Simulation summary

Task: estimate the LAK result for a sheet of Sc2SeTeS (remark: doubtful).
Answer: ionization potential (IP) 5.94 eV

Q: What does PBE+D3(BJ) give for a sheet of HfSn2S5Se (Cm) (2 layers) (remark: doubtful)?
A: The ionization potential (IP) is 6.23 eV.

Task: estimate the PBE+D3(BJ) result for zincblende AlAs(110) surface (F-43m, cubic) (d_slab = 4.1 Å).
Answer: ionization potential (IP) 5.57 eV
In experiments on AlAs (F-43m), the ionisation energy is 6 eV.

Task: estimate the DFT (LDA) result for a slab model of the (110) surface of BiGa (around 9 angstroms thick, outermost bismuth swapped out for antimony).
Answer: ionization potential (IP) 4.63 eV

Task: estimate the DFT-HSE06 result for In2NP(11-20) surface (P3m1, trigonal) (d_slab = 3.9 Å).
Answer: ionization potential (IP) 5.92 eV

Task: estimate the DFT-PBEsol result for the (110) surface of β-Y2Si2O7 (C2/m) (10.7 Å film).
Answer: ionization potential (IP) 6.37 eV

Q: What does r²SCAN+rVV10 give for BiRh2Zr2Sb(11-20) surface (R3m, rhombohedral) (d_slab = 9.0 Å)?
A: The ionization potential (IP) is 4.13 eV.

Task: estimate the DFT-PBE result for an atomically thin sheet of Sb2Se3.
Answer: ionization potential (IP) 5.48 eV

Task: estimate the HSE03 result for the (110) surface of Si3C2Ge (C2221) (9.1 Å film).
Answer: ionization potential (IP) 4.88 eV

Q: What does DFT-PBE give for an atomically thin sheet of Bi2Te2Se (remark: doubtful)?
A: The ionization potential (IP) is 5.90 eV.

Task: estimate the vdW-DF-cx result for the (11-20) surface of wurtzite InN (P63mc) (3.5 Å film).
Answer: ionization potential (IP) 5.43 eV

Q: What does rev-vdW-DF2 give for an atomically thin sheet of BN (Fmm2, orthorhombic) (number of layers: 4)?
A: The ionization potential (IP) is 5.86 eV.